monoclinic Ag8Sn3 (C2/m, monoclinic) by DFT (r2SCAN) → net magnetization 0.0 μB per atom
Sc16Al47Si (I4/mmm) by DFT (r2SCAN) → net magnetization 0.0 μB per atom
tetragonal antimony oxybromide (SbOBr) (P4/nmm, tetragonal) by HSE06+D3 → net magnetization 0.0 μB per atom
triclinic Pd15OsSe32 (P-1, triclinic) by DFT (r2SCAN) → net magnetization 0.0 μB per atom
pyrochlore bismuth zirconate by DFT (r2SCAN) → net magnetization 0.0 μB per atom
rhombohedral Bi2TeS2 (R3m, rhombohedral) by r2SCANh → net magnetization 0.0 μB per atom
ScTaO4 (C2/c) by DFT (r2SCAN) → net magnetization 0.0 μB per atom
orthorhombic BiCuSe2 (Pnma, orthorhombic) by r2SCAN+rVV10 → net magnetization 0.0 μB per atom